| Crystal | Space group | Case | Theory | Result |
|---|---|---|---|---|
| IrInO4(0 0 1) | P2/c | 5.3 Å thick film | DFT (r2SCAN) | density of electronic states g(E) within roughly 0.2 eV on either side of the Fermi level 0.533 states/eV per atom |
| LiInSi2O6 pyroxene(0 0 1) | - | 5.1 Å thick film | r²SCAN+D3(BJ) | electron affinity χ 4.3 eV |
| Sc6Sn2O | P-3m1 | neutral interstitial H atom, 27-atom supercell, elemental reference states | DFT (r2SCAN) | defect formation enthalpy ΔHf -0.7 eV |
| SrSnO3 | R-3c | Si substituting for Sn, 1 in 8 | MACE-MPA-0 (machine-learned potential) | ΔE_sub -2.0 eV |